PBEsol ΔSCF on r²SCAN geometries gives an O atom (bonded to 1 Al at 1.87 Å and 2 Hf at 2.02 to 2.21 Å; 1.7 Å into the monoclinic HfO2(001) from the electrode's outer plane) in a stack of (001)-oriented monoclinic HfO₂ between (001)-oriented Ti₃AlC electrodes (remark: atoms' shifts narrowly missed their lab check; one small model of the interface; the stack's own moments are left out; the shift's zero is unsure by a few tenths of an eV) an O 1s core-level shift with respect to the mean binding energy 3–5.5 Å from the metal in m-HfO₂(001) of -0.66 eV, an O 1s initial-state shift with respect to the average binding energy in monoclinic HfO₂(001) at 3–5.5 Å from the metal of -0.22 eV and an O 1s final-state shift in BE vs. the average 3–5.5 Å from the metal in m-HfO₂(001) of -0.44 eV.
r²SCAN with HSE06 band edges predicts that the tungsten interstitial in O₆Pb₂TiZr (space group R3m) (remark: a lower state may be missing; such peaks were too low in GaN) has a luminescence band maximum for radiative capture of a hole by the defect with charge +4 of 0.89 eV.